First-principles data

Task: estimate the a dielectric-dependent hybrid + SOC result for the YScO3/K0.5Na0.5Ta0.25Nb0.75O3 heterojunction, strained to SrTiO3 (001) (remark: this method failed a lab check: barrier for electrons).
Answer: conduction band discontinuity ΔE_c (positive if higher in K0.5Na0.5Ta0.25Nb0.75O3) -3.427 eV

Q: What does HSE06 + SOC give for the In0.0625Al0.6875Ga0.25Sb/Cd0.375Mg0.625Se0.625Te0.375 heterojunction, strained to InAs (110) (remark: this method failed a lab check: barrier for electrons)?
A: The conduction band discontinuity ΔE_c (positive if higher in Cd0.375Mg0.625Se0.625Te0.375) is -0.464 eV.

Q: What does HSE06 + SOC give for the AlAs0.875P0.125/In0.375Ga0.625P heterojunction, strained to GaAs (110)?
A: The conduction band discontinuity ΔE_c (positive if higher in In0.375Ga0.625P) is 0.116 eV, the valence band discontinuity ΔE_v (positive if higher in AlAs0.875P0.125) is -0.168 eV, the calculated E_g(AlAs0.875P0.125) is 1.987 eV and the calculated E_g(In0.375Ga0.625P) is 1.935 eV.

Q: What does HSE06 + SOC give for the InSb/Cd0.0625Mg0.9375Te heterojunction, strained to InSb (110) (remark: this method failed a lab check: barrier for electrons)?
A: The conduction band discontinuity ΔE_c (positive if higher in Cd0.0625Mg0.9375Te) is 1.216 eV.

Task: estimate the HSE06 + SOC result for In0.625Ga0.375P/In0.5625Al0.4375P on InP(110).
Answer: conduction band discontinuity ΔE_c (positive if higher in In0.5625Al0.4375P) 0.405 eV, valence band discontinuity ΔE_v (positive if higher in In0.625Ga0.375P) 0.199 eV, calculated E_g(In0.625Ga0.375P) 1.205 eV and calculated E_g(In0.5625Al0.4375P) 1.809 eV

Task: estimate the a dielectric-dependent hybrid + SOC result for BiAl0.25Sc0.75O3/NaNb0.5Sb0.5O3 on SrTiO3(001) (remark: this method failed a lab check: barrier for electrons).
Answer: conduction band discontinuity ΔE_c (positive if higher in NaNb0.5Sb0.5O3) -0.073 eV

Task: estimate the a dielectric-dependent hybrid + SOC result for the SrZr0.25Ti0.75O3/KTaO3 heterojunction, strained to KTaO3 (001) (remark: this method failed a lab check: barrier for electrons).
Answer: conduction band discontinuity ΔE_c (positive if higher in KTaO3) -0.013 eV

Task: estimate the a dielectric-dependent hybrid + SOC result for the SrSn0.75Ti0.25O3/PbZrO3 heterojunction, strained to Sr0.5Ca0.5Hf0.25Sn0.75O3 (001) (remark: this method failed a lab check: barrier for electrons).
Answer: conduction band discontinuity ΔE_c (positive if higher in PbZrO3) -0.641 eV

Task: estimate the HSE06 + SOC result for the In0.375Al0.625As0.3125Sb0.6875/Al0.8125Ga0.1875Sb heterojunction, strained to GaSb (001).
Answer: conduction band discontinuity ΔE_c (positive if higher in Al0.8125Ga0.1875Sb) 0.205 eV, valence band discontinuity ΔE_v (positive if higher in In0.375Al0.625As0.3125Sb0.6875) -0.053 eV, calculated E_g(In0.375Al0.625As0.3125Sb0.6875) 1.219 eV and calculated E_g(Al0.8125Ga0.1875Sb) 1.371 eV

Q: What does HSE06 + SOC give for the In0.0625Ga0.9375P/GaAs0.25P0.75 heterojunction, strained to In0.0625Ga0.9375P (001)?
A: The conduction band discontinuity ΔE_c (positive if higher in GaAs0.25P0.75) is 0.013 eV, the valence band discontinuity ΔE_v (positive if higher in In0.0625Ga0.9375P) is -0.176 eV, the calculated E_g(In0.0625Ga0.9375P) is 2.208 eV and the calculated E_g(GaAs0.25P0.75) is 2.045 eV.

Task: estimate the HSE06 + SOC result for the AlAs/In0.0625Al0.9375As0.75P0.25 heterojunction, strained to GaAs (001).
Answer: conduction band discontinuity ΔE_c (positive if higher in In0.0625Al0.9375As0.75P0.25) -0.054 eV, valence band discontinuity ΔE_v (positive if higher in AlAs) 0.048 eV, calculated E_g(AlAs) 1.971 eV and calculated E_g(In0.0625Al0.9375As0.75P0.25) 1.965 eV

Task: estimate the HSE06 + SOC result for GaAs0.875P0.125/In0.625Ga0.375P on GaAs(001).
Answer: conduction band discontinuity ΔE_c (positive if higher in In0.625Ga0.375P) -0.026 eV, valence band discontinuity ΔE_v (positive if higher in GaAs0.875P0.125) 0.370 eV, calculated E_g(GaAs0.875P0.125) 1.401 eV and calculated E_g(In0.625Ga0.375P) 1.745 eV

Task: estimate the a dielectric-dependent hybrid + SOC result for the Sr0.5Pb0.5TiO3/PbSnO3 heterojunction, strained to KTaO3 (001) (remark: this method failed a lab check: barrier for electrons).
Answer: conduction band discontinuity ΔE_c (positive if higher in PbSnO3) 0.098 eV

Task: estimate the HSE06 + SOC result for CdS/Hg0.125Zn0.5Mg0.375Se on CdS(001).
Answer: conduction band discontinuity ΔE_c (positive if higher in Hg0.125Zn0.5Mg0.375Se) 0.401 eV, valence band discontinuity ΔE_v (positive if higher in CdS) -0.394 eV, calculated E_g(CdS) 2.109 eV and calculated E_g(Hg0.125Zn0.5Mg0.375Se) 2.116 eV

Q: What does HSE06 + SOC give for Zn0.5625Cd0.4375S/ZnS0.5625Te0.4375 on GaAs(001)?
A: The conduction band discontinuity ΔE_c (positive if higher in ZnS0.5625Te0.4375) is 0.641 eV, the valence band discontinuity ΔE_v (positive if higher in Zn0.5625Cd0.4375S) is -1.037 eV, the calculated E_g(Zn0.5625Cd0.4375S) is 2.596 eV and the calculated E_g(ZnS0.5625Te0.4375) is 2.200 eV.

Task: estimate the HSE06 + SOC result for the Si0.25Ge0.75/Si0.53125Ge0.46875 heterojunction, strained to Si0.25Ge0.75 (110).
Answer: conduction band discontinuity ΔE_c (positive if higher in Si0.53125Ge0.46875) -0.176 eV, valence band discontinuity ΔE_v (positive if higher in Si0.25Ge0.75) 0.188 eV, calculated E_g(Si0.25Ge0.75) 0.943 eV and calculated E_g(Si0.53125Ge0.46875) 0.955 eV

Task: estimate the HSE06 + SOC result for the CdS0.5Se0.125Te0.375/CdSe heterojunction, strained to Hg0.25Zn0.75Te (001).
Answer: conduction band discontinuity ΔE_c (positive if higher in CdSe) -0.222 eV, valence band discontinuity ΔE_v (positive if higher in CdS0.5Se0.125Te0.375) 0.263 eV, calculated E_g(CdS0.5Se0.125Te0.375) 1.288 eV and calculated E_g(CdSe) 1.328 eV

Q: What does HSE06 + SOC give for In0.75Ga0.25Sb/In0.875Ga0.125Sb on In0.75Ga0.25Sb(001)?
A: The conduction band discontinuity ΔE_c (positive if higher in In0.875Ga0.125Sb) is 0.023 eV, the valence band discontinuity ΔE_v (positive if higher in In0.75Ga0.25Sb) is -0.035 eV, the calculated E_g(In0.75Ga0.25Sb) is 0.077 eV and the calculated E_g(In0.875Ga0.125Sb) is 0.065 eV.

Q: What does HSE06 + SOC give for AlAs0.875P0.125/Al0.8125Ga0.1875As on GaAs(110)?
A: The conduction band discontinuity ΔE_c (positive if higher in Al0.8125Ga0.1875As) is 0.141 eV, the valence band discontinuity ΔE_v (positive if higher in AlAs0.875P0.125) is -0.167 eV, the calculated E_g(AlAs0.875P0.125) is 1.987 eV and the calculated E_g(Al0.8125Ga0.1875As) is 1.961 eV.

Task: estimate the HSE06 + SOC result for the In0.375Al0.0625Ga0.5625As/In0.9375Al0.0625As heterojunction, strained to InAs0.3125P0.6875 (001).
Answer: conduction band discontinuity ΔE_c (positive if higher in In0.9375Al0.0625As) -0.143 eV, valence band discontinuity ΔE_v (positive if higher in In0.375Al0.0625Ga0.5625As) 0.018 eV, calculated E_g(In0.375Al0.0625Ga0.5625As) 0.581 eV and calculated E_g(In0.9375Al0.0625As) 0.456 eV

Q: What does a dielectric-dependent hybrid + SOC give for the β-Ga2O3/β-Al0.75Ga1.25O3 heterojunction, strained to β-Al0.5Ga1.5O3 (001)?
A: The conduction band discontinuity ΔE_c (positive if higher in β-Al0.75Ga1.25O3) is 0.666 eV, the calculated E_g(β-Ga2O3) is 5.150 eV and the calculated E_g(β-Al0.75Ga1.25O3) is 5.868 eV.

Task: estimate the HSE06 + SOC result for the In0.1875Al0.8125Sb/In0.0625Ga0.9375As0.1875Sb0.8125 heterojunction, strained to InAs (001).
Answer: conduction band discontinuity ΔE_c (positive if higher in In0.0625Ga0.9375As0.1875Sb0.8125) -0.650 eV, valence band discontinuity ΔE_v (positive if higher in In0.1875Al0.8125Sb) -0.201 eV, calculated E_g(In0.1875Al0.8125Sb) 1.271 eV and calculated E_g(In0.0625Ga0.9375As0.1875Sb0.8125) 0.419 eV

Task: estimate the a dielectric-dependent hybrid + SOC result for the PbSnO3/SrZr0.75Sn0.25O3 heterojunction, strained to PbSnO3 (001) (remark: this method failed a lab check: barrier for electrons).
Answer: conduction band discontinuity ΔE_c (positive if higher in SrZr0.75Sn0.25O3) 2.175 eV

Task: estimate the a dielectric-dependent hybrid + SOC result for the β-Al0.75In0.25GaO3/β-Ga2O3 heterojunction, strained to β-Al1.25Ga0.75O3 (010).
Answer: conduction band discontinuity ΔE_c (positive if higher in β-Ga2O3) -0.514 eV, calculated E_g(β-Al0.75In0.25GaO3) 5.682 eV and calculated E_g(β-Ga2O3) 5.260 eV